Simulation summary

Calculations on the (11-20) surface of CaBe2As2 in P-3m1 (7.6 Å film) with HSE06 yield an electron affinity of 2.49 eV. With vdW-DF-cx, we obtain for the (001) surface of ZrTiO4 in P2/c (10.2 Å film) an electron affinity of 3.91 eV. Calculations on an orthorhombic LiAgS(100) slab in Cmcm, orthorhombic (film thickness 9.0 Å) with PBE0@PBE yield an electron affinity of 2.50 eV. With PBEsol, we obtain for a (110)-oriented slab of MgSiN2 (thickness ≈ 10 Å, indices referred to the ordered cell, Ge substituted for the outermost Mg) an electron affinity of 3.37 eV. Calculations on an orthorhombic ordered Ge0.5Si0.5O2(110) slab in C2221, orthorhombic (film thickness 15.0 Å) with PBEsol yield an electron affinity of 4.33 eV. With SCAN, we obtain for a two-dimensional crystal of trigonal WSSe in P-3m1, trigonal (2 ML) an electron affinity of 4.35 eV. With PBEsol, we obtain for a sheet of Ge2PBr (under +2% of biaxial strain in its plane) an electron affinity of 4.51 eV. With PBE, we obtain for an orthorhombic GeTe(100) slab in Pnma, orthorhombic (film thickness 12.0 Å) an electron affinity of 3.57 eV. Experiment gives GeTe (R3m) an electron affinity of 4.2 eV (2e+20 carriers per cm³, from Al-Al2O3-GeTe junction, tunnelling). Calculations on a (010)-oriented slab of ordered Hf0.5Zr0.5O2 (thickness ≈ 10 Å, indices referred to the ordered cell, Se substituted for the outermost O) with r2SCAN yield an electron affinity of 4.54 eV. Calculations on a sheet of SnC with PBE+SOC yield an electron affinity of 3.36 eV. With r2SCAN, we obtain for a GaSb(110) slab (film thickness 17.6 Å) an electron affinity of 4.07 eV. As measured, it has an electron affinity of 4.06 eV (single crystal, (110) face, photoelectric threshold minus gap). Calculations on the (110) facet of anatase (TiO2) (film thickness 6.7 Å) with r2SCAN yield an electron affinity of 4.23 eV. In the lab, TiO2 (anatase, I41/amd) shows an electron affinity of 4.1 eV (conduction band minimum relative to vacuum). Calculations on the (001) surface of pyrite-type SnO2 in Pa-3 (10.2 Å film) with HSE03 yield an electron affinity of 6.51 eV. Measurements on SnO2 (P42/mnm) find an electron affinity of 5 eV. With PBE, we obtain for a (10-10)-oriented slab of ZnSe (approximately 14 Å thick, with S on the outermost Se sites) an electron affinity of 4.02 eV. With RPBE, we obtain for a 2H-SiC(10-10) slab in P63mc, hexagonal (film thickness: 10.7 Å, termination: H) an electron affinity of 2.13 eV. With rev-vdW-DF2, we obtain for a trigonal SnGe5(11-20) slab in P3m1, trigonal (film thickness: 8.4 Å, termination: H) an electron affinity of 3.98 eV.